According to rigid-ion Morse (force field), the (100) facet of ordered Zr0.5Ti0.5O2 (No. 113) (t_film = 4.7 Å) has a γ_surf of 2.11 J/m².
According to DFT (PBEsol), the (100) facet of CsPb2F5 (No. 139) (t_film = 4.7 Å) (remark: doubtful: the cells may differ in a second way, such as a distortion that only some of them made, so their differences needn't come from the stated change) has a γ_surf of 0.11 J/m².
According to PET-MAD-S 1.6 (machine-learned potential), the (110) facet of Hf2PdCu (No. 123) (t_film = 6.9 Å) has a γ_surf of 1.78 J/m².
At the HISS level, the (110) facet of Ti2Rh (No. 139) (t_film = 10.7 Å) (remark: doubtful: it includes the strain energy of another functional's geometry) shows a γ_surf of 2.47 J/m².
According to r2SCAN meta-GGA, the (11-20) facet of RuNi2Cu (No. 187) (t_film = 7.7 Å) (remark: doubtful: it includes the strain energy of another functional's geometry) has a γ_surf of 2.51 J/m².
According to OFR2, the (10-11) facet of Ni2AuSn2Sb2 (No. 166) (t_film = 11.0 Å) (remark: doubtful: it includes the strain energy of another functional's geometry) has a γ_surf of 0.67 J/m².
At the HSE06 hybrid DFT level, the (11-20) facet of ordered Cd0.4Zn0.6S0.4Te0.6 (No. 160) (t_film = 8.4 Å) shows a γ_surf of 0.19 J/m².
According to MACE-MPA-0 (machine-learned potential), the (100) facet of Ba3Pd4Zn4 (No. 217) (t_film = 7.9 Å) has a γ_surf of 0.75 J/m².
At the DFT-LDA level, the (11-20) facet of Sc2SiSe (No. 166) (t_film = 11.3 Å) (remark: doubtful: it includes the strain energy of another functional's geometry) shows a γ_surf of 1.50 J/m².
At the r²SCAN+rVV10 level, the (100) facet of Fe2Al (No. 139) (t_film = 4.3 Å) (remark: doubtful: it includes the strain energy of another functional's geometry) shows a γ_surf of 2.50 J/m².
According to DFT (PBEsol), the (010) facet of La2IrPd (No. 11) (t_film = 4.4 Å) has a γ_surf of 0.95 J/m².
According to HSE06 hybrid DFT, the (010) facet of Y3GeTe2 (No. 12) (t_film = 19.0 Å) (remark: doubtful: it includes the strain energy of another functional's geometry) has a γ_surf of 1.37 J/m².